LDA (Quantum ESPRESSO, on a learned potential's structure, mesh ang: 32) gives a Σ5(310) grain boundary in Mo with S in hole 1 a segregation energy per defect of -2.56 eV and a grain boundary energy per unit area of -0.84 J/m2. r2SCAN (our DFT code, on a learned potential's structure, mesh ang: 32) predicts that the Cu Σ27(115) GB with O segregated to interstitial position 1 has a segregation energy per defect of -0.91 eV and a grain boundary energy per unit area of -0.0800 J/m2. r2SCAN (our DFT code, on a learned potential's structure, coarse mesh) gives the Ru (11-23) grain boundary with S at interstitial site 2 a segregation energy per defect of -2.36 eV. r2SCAN (VASP, on a learned potential's structure, cutoff ev: 450, grain ang: 14, mesh ang: 32, relaxed ang: 10, semicore: True) gives a Σ5(310) grain boundary in Mo with C in hole 1 and C in hole 2, in a 2-fold cell a segregation energy per defect of -1.98 eV and a grain boundary energy per unit area of -0.16 J/m2. PET-MAD (a learned potential, grain ang: 18, relaxed ang: 13) gives a Σ13(510) grain boundary in Cu with C in hole 2 a segregation energy per defect of -0.56 eV and a GB expansion e<sub>GB</sub> of 0.362 Å. r2SCAN (our DFT code, on a learned potential's structure, coarse mesh) gives a Σ9(114) grain boundary in Cu with S for its roomy atom a segregation energy per defect of -0.0800 eV and a grain boundary energy per unit area of 0.67 J/m2.